DFT results

Co3O2F4 in P-1 by r²SCAN+U -> saturation magnetic polarisation Js 0.12 T, spin polarization at the Fermi level 100 %
MnPd4Zn3 in Pmmm by r2SCAN meta-GGA -> saturation magnetic polarisation Js 0.48 T, spin polarization at the Fermi level -20 %
Rb2EuP4O12 in I-4 by r2SCAN meta-GGA -> saturation magnetic polarisation Js 0.28 T
MnFeRh4Al2 in P4/mmm by r2SCAN meta-GGA -> saturation magnetic polarisation Js 0.98 T, spin polarization at the Fermi level 56 %
V3MnIr4 in Cmmm by r2SCAN meta-GGA -> saturation magnetic polarisation Js 0.053 T, spin polarization at the Fermi level -21 %
Na2Eu(CO3)F3 in Pbca by r2SCAN meta-GGA -> saturation magnetic polarisation Js 0.56 T
NiCoCr4S8 in F-43m by r2SCAN meta-GGA -> saturation magnetic polarisation Js 0.34 T
BaYbSi4N7 in P63mc by r2SCAN meta-GGA -> saturation magnetic polarisation Js 0.076 T